DFT results

ZnInGaO4 (space group R3m), Gd on Zn's site, ordered model, charge +1 | PBEsol (remark: its small supercell probably lowers the symmetry) | on-site spring constant k_min of gadolinium in the most compliant direction 18.0 eV/Å² | on-site force constant of Gd along the intermediate principal axis 18.0 eV/Å² | on-site force constant of Gd along the stiffest direction 21.9 eV/Å²